Computed values

| Formula | Space group | Case | Functional | Remark | Result |
|---|---|---|---|---|---|
| stibnite (Sb2S3) | - | substitutional Na on the Sb site (Na_Sb), on the 4c site with 6 S neighbours at a mean 2.84 Å | r2SCAN+rVV10 with HSE06 band edges | a charge may not be stable | (0/2+) defect level above the top of the valence band 0.28 eV; (0/2+) defect level below the bottom of the conduction band 1.55 eV |
| c-Si | - | defect pair of substitutional Zn and a Co interstitial defect (Zn_Si–Co_i), net spin 1 μB at charge 0 and 2 μB at charge -1 | r2SCAN | the spin is unsure; this method missed its lab check | acceptor ionization energy (1-/0) 0.24 eV; (1-/0) defect level below the bottom of the conduction band 0.54 eV |
| interstitially incorporated Ni in H-containing amorphous SiBCN (8% H) | - | mean over cells' lowest sites | r2SCAN+rVV10 on r2SCAN geometries | not checked against measurements; the glass is a bond-switching model; the guest binds to a flaw of the glass in some cells | acceptor ionization energy (1-/0) 1.97 eV |
| 3C-SiC | - | substitutional Au on the Si site (Au_Si), in its lowest form at each charge | r2SCAN | the spin is unsure; not checked against measurements | acceptor ionization energy (1-/0) 1.36 eV; d(ET − EV)/dp, 0/-1 level 3 meV/GPa; rate of change with pressure of EC − ET for the (0/-1) level -6 meV/GPa |
| CuAu-I ordered In0.5Ga0.5As | - | defect pair of substitutional Sn on the In site and a vacancy on the In sublattice (Sn_In–V_In), an ordered alloy, in its lowest form at each charge | r2SCAN | the spin is unsure; not checked against measurements | acceptor ionization energy (1-/0) 0.05 eV; d(ET − EV)/dp, 0/-1 level -22 meV/GPa; rate of change with pressure of EC − ET for the (0/-1) level 118 meV/GPa |
| wurtzite GaN | - | defect pair of substitutional Fe on the Ga site and substitutional S on the N site (Fe_Ga–S_N), in its lowest form at each charge | r2SCAN | not checked against measurements | (0/1+) defect level above the top of the valence band 1.59 eV; d(ET − EV)/dp, +1/0 level 0 meV/GPa; rate of change with pressure of EC − ET for the (+1/0) level 35 meV/GPa |
| ZrSiO4 | I41/amd | vacancy of Zr, net spin 1 μB at charge -3 and 0 μB at charge -4 | r2SCAN | one charge is never the lowest (negative U); this method missed its lab check | (4-/3-) defect level above the top of the valence band 1.19 eV; (4-/3-) defect level below the bottom of the conduction band 4.05 eV |
| interstitial oxygen in amorphous InGaZnO4 | - | at a site where it rests at charge 0 as a peroxide ion, with O bonded to Ga at 1.87 Å, Zn at 2.24 Å, and O bonded to Zn at 2.02 Å, Zn at 2.17 Å, In at 2.31 Å | r2SCAN | a learned potential made the glass; not checked against measurements, and a related check on crystals missed; one site in one model; includes a lasting rearrangement of the glass | (2-/0) defect level above the top of the valence band 0.68 eV |
| luzonite-type Ga0.75Al0.25As | - | substitutional Si on the Al site (Si_Al), an ordered alloy | r2SCAN with HSE06 band edges + a hydrogenic model with r2SCAN's band mass | this method missed its lab check | (0/1+) defect level above the top of the valence band 1.66 eV; donor ionization energy (0/1+) 0.01 eV |
| orthorhombic ordered Mg0.5Zn0.5O | Pmc2_1, no. 26 | substitutional P on the O site (P_O), an ordered alloy, on the 2a site with 2 Mg + 2 Zn neighbours at a mean 1.98 Å | HSE06 | the host's gap may be too narrow; not checked against measurements | acceptor ionization energy (1-/0) 2.75 eV; (1-/0) defect level below the bottom of the conduction band 1.11 eV |
| ordered Hf0.5Zr0.5O2 | Pc, no. 7 | substitutional C on the O site (C_O), on the O site with 2 Hf + 2 Zr neighbours at a mean 2.19 Å, net spin 0 μB at charge +2 and 1 μB at charge +1, in a metastable form at charge +2 | HISS | one charge is never the lowest (negative U); this method missed its lab check | (1+/2+) defect level above the top of the valence band 3.29 eV; (1+/2+) defect level below the bottom of the conduction band 3.21 eV |
| α-Al2O3 | - | defect pair of substitutional C on the O site and substitutional C on the O site (C_O–C_O), in its lowest form at each charge | HSE06 | not checked against measurements | (0/1+) defect level above the top of the valence band 4.11 eV; d(ET − EV)/dp, +1/0 level -7 meV/GPa; rate of change with pressure of EC − ET for the (+1/0) level 58 meV/GPa |